Within r²SCAN, a free-standing 0.67 nm thick (010) film of NiSi [Pnma] (4 atomic layers, with 3.5 O atoms/nm² adsorbed in an ordered layer on the top face) is found to have a DOS at EF per conductor atom of 0.312 states/(eV atom).
Randomly placed interstitial N atoms in MoSi2 [I4/mmm] (5.8 per 100 lattice sites) was studied in GGA-PBEsol, where its N(EF) equals 0.11 states/(eV atom).
Within r²SCAN, a free-standing 0.72 nm thick (100) film of cubic NiAl [Pm-3m] (5 atomic layers thick, Al-terminated top and bottom, top side covered with 6.1 ordered N adatoms per nm²) is found to have a DOS at EF per conductor atom of 0.502 states/(eV atom).